Formula & System & Theory & Remark & E_el(S = 0) − E_el(S = 1) [eV] \\
\hline
gaseous Ir(OH) & name: hydroxoiridium & ωB97M-V//ωB97X-D3(BJ) & the singlet is spin-contaminated, so the true gap is probably about twice this & 0.32 \\
gaseous NiMe2 & name: dimethylnickel & r²SCAN-D4//ωB97X-D3(BJ) & a ground state's spin is unsure & -0.14 \\
gaseous WBr4 & name: tungsten tetrabromide & r²SCAN-D4//ωB97X-D3(BJ) & the singlet is spin-contaminated, so the true gap is probably about twice this & 0.37 \\
gaseous RuCl2(OH)⁺ & triplet, cation of: dichloro(hydroxo)ruthenium & PBE0-D3(BJ)//ωB97X-D3(BJ) & the singlet is spin-contaminated, so the true gap is probably about twice this & 0.30 \\
gaseous RhF2⁺ & triplet, cation of: rhodium difluoride & r²SCAN-D4//ωB97X-D3(BJ) & the singlet is spin-contaminated, so the true gap is probably about twice this & 0.31 \\
gaseous FeCpCl(CO) & name: carbonylchloro(cyclopentadienyl)iron & PBE0-D3(BJ)//ωB97X-D3(BJ) & the singlet is spin-contaminated, so the true gap may differ much; a ground state's spin is unsure & 0.29 \\
gaseous NHBr⁻ & triplet, in loosely held pieces, anion of: bromohydridonitrogen & ωB97M-V//ωB97X-D3(BJ) & - & 0.16 \\
gaseous MoO(OMe)⁺ & triplet, cation of: methoxooxomolybdenum & PBE0-D3(BJ)//ωB97X-D3(BJ) & the singlet is spin-contaminated, so the true gap is probably about twice this & 0.29 \\